Within PET-OMat-S (machine-learned potential), InAl2P2As in P3m1 is found to have a frequency of the lowest Γ-point optical mode (negative values denote imaginary frequencies) of 57.59 1/cm.
tetragonal ordered ZnS0.5Se0.5 in P-4m2 ((110) biaxial strain, ε_∥ = +2.4%, ε_⊥ = 0) was studied in PBE, where its frequency of the lowest Γ-point optical mode (negative values denote imaginary frequencies) equals 79.75 1/cm.
Within PBE, cubic AgSe3 (silver selenide) in Im-3m is found to have a frequency of the lowest Γ-point optical mode (negative values denote imaginary frequencies) of 80.34 1/cm.
Within r²SCAN, LiBaAs in P-6m2 (+2.4% biaxial strain in the (0001) plane, other dimensions held) (remark: doubtful) is found to have a frequency of the lowest Γ-point optical mode (negative values denote imaginary frequencies) of 75.67 1/cm.
L10 TiGa (+1.2% biaxial strain parallel to (001)) was studied in r²SCAN, where its frequency of the lowest Γ-point optical mode (negative values denote imaginary frequencies) equals 199.8 1/cm.
orthorhombic InAlAsP in Pmm2 (lattice fixed to that of InGaAsP) was studied in PBE, where its frequency of the lowest Γ-point optical mode (negative values denote imaginary frequencies) equals 80.29 1/cm.
cubic SrCaHf2O6 (strontium calcium hafnium oxide) in Fm-3m was studied in MACE-MPA-0 (machine-learned potential), where its frequency of the lowest Γ-point optical mode (negative values denote imaginary frequencies) equals -205.6 1/cm.
hexagonal ordered W0.5Mo0.5Se2 in P-6m2 (uniaxial [0001] strain of -2.25%) was studied in PBE+D3(BJ), where its frequency of the lowest Γ-point optical mode (negative values denote imaginary frequencies) equals 33.10 1/cm.
Within SevenNet-0 (machine-learned potential), MgIn3 in Cmmm (remark: doubtful: it relaxed to a cell whose proportions differ from the given one's by over 8%) is found to have a frequency of the lowest Γ-point optical mode (negative values denote imaginary frequencies) of 28.29 1/cm.
rhombohedral ordered Mg0.5Cd0.5Se in R3m (-0.5% biaxial strain parallel to (10-10)) was studied in r²SCAN, where its frequency of the lowest Γ-point optical mode (negative values denote imaginary frequencies) equals 44.17 1/cm, its mean high-frequency relative permittivity equals 5.213 and its mean long-wavelength refractive index equals 2.283.
Within GFN1-xTB (tight binding), orthorhombic B4N3P in Amm2 is found to have a frequency of the lowest Γ-point optical mode (negative values denote imaginary frequencies) of -411.6 1/cm.
CsCl-type OsSi (+4.5% [110]/[001] shear strain) was studied in MACE-MPA-0 (machine-learned potential), where its frequency of the lowest Γ-point optical mode (negative values denote imaginary frequencies) equals 147.4 1/cm.
rhombohedral ordered AlP0.5As0.5 in R3m was studied in GFN1-xTB (tight binding), where its frequency of the lowest Γ-point optical mode (negative values denote imaginary frequencies) equals 66.86 1/cm.
Within MACE-MPA-0 (machine-learned potential), trigonal GeSi2 in P-3m1 is found to have a frequency of the lowest Γ-point optical mode (negative values denote imaginary frequencies) of 78.01 1/cm.
tetragonal SrAg2Si2 (strontium silver silicide) in I4/mmm (+1% biaxial strain parallel to (001)) was studied in PBEsol, where its frequency of the lowest Γ-point optical mode (negative values denote imaginary frequencies) equals 84.70 1/cm.
Within PBE, HfSnO4 in P-4m2 is found to have a frequency of the lowest Γ-point optical mode (negative values denote imaginary frequencies) of 82.59 1/cm.
A nanosheet of GeI2 was studied in r²SCAN, where its frequency of the lowest Γ-point optical mode (negative values denote imaginary frequencies) equals 59.59 1/cm.
cubic Cu-Au-In compound Cu2AuIn in F-43m (P = 16 GPa) was studied in SevenNet-l3i5 (machine-learned potential), where its frequency of the lowest Γ-point optical mode (negative values denote imaginary frequencies) equals 109.2 1/cm.
orthorhombic Cd3Zn3S5Se in Pmm2 was studied in PET-MAD-S 1.6 (machine-learned potential), where its frequency of the lowest Γ-point optical mode (negative values denote imaginary frequencies) equals -118.8 1/cm.
LaBiGa2O6 in R3 was studied in BLYP, where its frequency of the lowest Γ-point optical mode (negative values denote imaginary frequencies) equals 104.0 1/cm.
rock-salt ScAs (+2% biaxial strain parallel to (001)) was studied in PET-OMat-S (machine-learned potential), where its frequency of the lowest Γ-point optical mode (negative values denote imaginary frequencies) equals 189.0 1/cm.
Within PET-MAD-S 1.6 (machine-learned potential), rhombohedral Hf2Mo3C5 (hafnium molybdenum carbide) in R-3m is found to have a frequency of the lowest Γ-point optical mode (negative values denote imaginary frequencies) of 82.03 1/cm.
rhombohedral LaYAl2O6 (lanthanum yttrium aluminum oxide) in R32 (-0.5% biaxial strain parallel to (0001)) was studied in PBE, where its frequency of the lowest Γ-point optical mode (negative values denote imaginary frequencies) equals -88.59 1/cm, its mean high-frequency relative permittivity equals 4.463, its mean long-wavelength refractive index equals 2.112 and its optical birefringence (extraordinary minus ordinary) equals -0.034.
rhombohedral NaCu3O2 (sodium copper oxide) in R-3m was studied in PBEsol, where its frequency of the lowest Γ-point optical mode (negative values denote imaginary frequencies) equals 66.17 1/cm.
Within PBEsol, cubic WO3 (-3% biaxial strain parallel to (110)) is found to have a frequency of the lowest Γ-point optical mode (negative values denote imaginary frequencies) of -307.9 1/cm.
Within PET-OMat-S (machine-learned potential), trigonal PtCo2Si6 (platinum cobalt silicide) in P-3m1 is found to have a frequency of the lowest Γ-point optical mode (negative values denote imaginary frequencies) of 71.81 1/cm.
rhombohedral La5AlO9 (lanthanum aluminum oxide) in R3 was studied in MACE-MPA-0 (machine-learned potential), where its frequency of the lowest Γ-point optical mode (negative values denote imaginary frequencies) equals 47.98 1/cm.
Within rigid-ion Morse (force field), tetragonal BaSrZrSnO6 in P4_2/m (remark: doubtful) is found to have a frequency of the lowest Γ-point optical mode (negative values denote imaginary frequencies) of 51.60 1/cm.
rock-salt NaCl in Fm-3m (+1.5% uniaxial strain along [111]) was studied in PBEsol, where its frequency of the lowest Γ-point optical mode (negative values denote imaginary frequencies) equals 167.4 1/cm, its mean high-frequency relative permittivity equals 2.565, its mean long-wavelength refractive index equals 1.601 and its optical birefringence (extraordinary minus ordinary) equals 0.003. As measured, unstrained NaCl (Fm-3m) has a refractive index of 1.54 (visible). As measured, unstrained NaCl (cubic, Fm-3m) has an electronic permittivity of 2.25.
tetragonal BaPbHf2O6 (barium lead hafnium oxide) in P4/mmm (-1.5% biaxial strain parallel to (001)) was studied in PBEsol, where its frequency of the lowest Γ-point optical mode (negative values denote imaginary frequencies) equals -69.48 1/cm.
trigonal Al3As2P in P3m1 was studied in PBE+D3, where its frequency of the lowest Γ-point optical mode (negative values denote imaginary frequencies) equals 68.11 1/cm.
Pt2S2SeTe in P3m1 was studied in r²SCAN+rVV10, where its frequency of the lowest Γ-point optical mode (negative values denote imaginary frequencies) equals -221.4 1/cm.